With RPBE//rev-vdW-DF2, we obtain for the reaction Ni(dmap)2(g) + Si2H6(g) → Ni(s) + 2 SiH3OCH(CH2N(CH3)2)(CH3)(g) (dmap: 1-dimethylamino-2-propoxide) (remark: this method missed its lab check, putting depositions too far uphill) a ΔE_elec of reaction of -2.18 eV, a Gibbs free energy of reaction at 200 °C and 1 bar partial pressure of each gas of -2.34 eV, a Gibbs free energy of reaction at 300 °C and 1 bar partial pressure of each gas of -2.38 eV and a Gibbs free energy of reaction at 400 °C and 1 bar partial pressure of each gas of -2.42 eV.